Simulation summary

When one Ne atom in a-Y2Si2O7 (at one cell's bottleneck, in a ring of 2 Y, 2 Si and 4 O atoms, centred 1.53 Å from the nearest atom of the undisturbed glass, closest contact Ne to O 2.32 Å) is calculated with transition-state theory on r²SCAN+rVV10 (remark: not checked against measurements; a learned potential made the glass; bonds of the glass change; uncertain by an order of magnitude or more; a real film may be far more permeable), the decimal logarithm of the permeability P (mol m⁻¹ s⁻¹ Pa⁻¹) of that simulation cell in the dilute-gas limit at 25 °C is -48.9, the decimal logarithm of the permeability P (mol m⁻¹ s⁻¹ Pa⁻¹) of that simulation cell in the dilute-gas limit at 200 °C is -35.9, the decimal logarithm of the permeability P (mol m⁻¹ s⁻¹ Pa⁻¹) of that simulation cell in the dilute-gas limit at 400 °C is -29.4 and the decimal logarithm of the permeability P (mol m⁻¹ s⁻¹ Pa⁻¹) of that simulation cell in the dilute-gas limit at 900 °C is -22.7.